SnI4 (tin tetraiodide) [No. 215] / rev-vdW-DF2 / compression modulus 6 GPa [expt.: SnI4 (Pa-3): bulk modulus 7.9 GPa (298 K, isothermal)]
Mg1 O6 Zn5 [No. 146], biaxially strained by +2% in the (0001) plane / rigid-ion Morse (force field) / strain energy 4.393 meV/atom / average in-plane stress (tensile positive) 2.744 GPa
Ga1 N2 Y1 [No. 156] / PET-MAD-S 1.6 (machine-learned potential) (remark: without LO-TO splitting) / highest phonon wavenumber at q = 0 (without LO–TO splitting) 664 1/cm
rock-salt LaAs [Fm-3m], +0.5% uniaxial strain along [111] / WC (remark: doubtful) / DOS within ~0.2 eV of EF 0.113 states/eV per atom
Cd1 Hg1 S4 Zn2 [No. 8], biaxially strained by -1.2% in the (010) plane / PBE0@PBE / theoretical min. direct gap 2.591 eV
Nb1 O6 Pb2 Sb1 [No. 38], biaxially strained by +2.4% in the (001) plane / HSE06@PBE / theoretical min. direct gap 1.805 eV
Sc2InN3 [P-3m1] / DFT (PBE) / static dielectric constant 50.0
Cu1 O1 Pb1 S1 [No. 47] / r2SCAN meta-GGA / DOS within ~0.2 eV of EF 0.332 states/eV per atom / average band velocity magnitude at EF 5.364 10⁵ m/s